r2SCAN+rVV10 run on (2×2)-O_hcp/Ru(0001) at θ_O = 0.25, C atom (bonded to H, 2 C and Hf; one of 5 alike) of intact adsorbed HfCp(NMe2)3, at a coverage of 0.99/nm² finished: carbon–hydrogen bond length = 1.08 angstrom, length of the shortest carbon–carbon bond = 1.41 angstrom, maximum bond distance r_max(C–C) = 1.42 angstrom, carbon–hafnium bond length = 2.57 angstrom, vertical position with respect to the top non-H surface atom prior to adsorption = 2.7 angstrom
r2SCAN + Boltzmann transport with a constant mean free path run on LuNiGa2 (space group Cmcm), r2SCAN-relaxed structure, a < c < b (remark: this method missed its lab check) finished: low-field ordinary Hall constant at 295 K for a field applied along the a direction (positive if hole-like) = 2.18 ×10⁻¹⁰ m³/C, weak-field ordinary Hall coefficient at 295 K with the magnetic field along the b axis = 6.71 ×10⁻¹⁰ m³/C, ordinary Hall resistivity per unit field ρ_H/B at 295 K for weak B along c (negative for electron-like conduction) = 2.59 ×10⁻¹⁰ m³/C, orientationally averaged weak-field ordinary Hall coefficient at 295 K = 3.82 ×10⁻¹⁰ m³/C
transition-state theory on optB88-vdW//r2SCAN+rVV10 run on a-SiO2 (4.1 OH/nm²), TaCl5 adsorbed on a full inhibitor layer of (dimethylamino)trimethylsilane (bound by SiMe3(NMe2) + H* → SiC3H9* + C2H7N; 2.8 per nm²), 10 Pa gas pressure, 1.45 nm² cell (remark: not checked against measurements; one patch of a glass that a learned potential made; the slab has a lower form; with estimated vibrations) finished: base-10 logarithm of the equilibrium fractional coverage of the intact adsorbate at 400 °C, without reactions = -8.3
r2SCAN-D4//ωB97X-D3(BJ) run on gas-phase dissociative electron attachment e⁻ + MoCp(allyl)(CO)2 → MoCp(allyl)(CO)⁻ + CO (remark: not checked against measurements) finished: thermochemical threshold at 0 K = 0.93 eV
RPA@PBEsol//r2SCAN+rVV10 run on H2O adsorbed on hydroxylated m-HfO2(-111), 2.3 terminal + 2.3 bridging OH nm⁻², molecular adsorbate, areal density 0.76 nm⁻² (remark: not checked against measurements) finished: adsorption energy E_ads (negative = exothermic) = -1.24 eV
B2GP-PLYP-D3(BJ)//ωB97X-D3(BJ) run on dissociative electron attachment to gas-phase ICl producing I⁻ and Cl (remark: not checked against measurements) finished: thermochemical threshold at 0 K = -0.95 eV
r²SCAN run on 4H-SiC, (O_{C} + H_{i}) complex, 4H polytype, charge -1, C1 symmetry, local vibrational mode: the 2nd highest of 4, a bend or wag of H across its bonds to Si and Si finished: mode kinetic energy fraction on the defect H = 0.93, mode kinetic energy fraction on the defect O = 0.04, inclination to the c axis of the motion of the hydrogen atom in the defect = 19 °
LAK on r2SCAN geometries run on glassy Ga2O3, O atom (bonded to 4 Ga; 2.58 Å from the defect) at interstitial H (charge -1; as H on metal; nearest metals Ga at 1.5 Å, Ga at 1.9 Å, Ga at 2.9 Å, Ga at 3.2 Å and Ga at 3.3 Å) (remark: such values missed their lab check; a learned potential made the glass; usually not the lowest form at this charge) finished: oxygen-17 quadrupolar coupling C_Q = -2.22 MHz
transition-state theory on HSE06-D3(BJ)//r2SCAN+rVV10 (no better than guessing on published processes) run on Si0.5Ge0.5(100)-(2×1), with one H on each dimer atom versus amorphous SiO2 with 4.1 OH per nm², initial uptake of tricarbonyl(trimethylenemethane)ruthenium with no inhibitor, under 10 Pa of precursor (remark: r2SCAN+rVV10 missed its lab check on sticking probabilities; first steps on ideal surfaces, not a film's selectivity; one patch of a glass that a learned potential made; the reference surface relaxed to a lower form; the slab has a lower form; this approach missed its lab check on selectivity; uptake on H-terminated SiGe is rough) finished: log10 of the uptake rate on H-terminated SiGe over that on SiO2 (150 °C) = -9.6
RPBE//rev-vdW-DF2 run on reaction Al(acac)(CH3)2* → Al(acac)(CH3)* + CH3* on Al-terminated θ-CuAl2(001), acac: acetylacetonate (remark: this method puts whole depositions too far uphill) finished: ΔE of reaction with adsorbates at infinite separation = -0.32 eV
r²SCAN run on ferroelectric orthorhombic ZrO2, W_{Zr} finished: shortest W–O separation, defect charge -4 = 2.04 angstrom, W displacement from the ideal lattice site, charge state -4 = 0.84 angstrom
rev-vdW-DF2 run on the reaction AlH(N(CH3)2)* → Al(N(CH3)2)* + H* on Al/Co-terminated CoAl(110) finished: aluminum-hydrogen distance in the activated complex (bond being broken) = 2.31 angstrom, magnitude of the imaginary vibrational wavenumber at the saddle point, slab kept rigid = 398 1/cm, net adsorbate charge at the transition state from Bader analysis = 0.67 e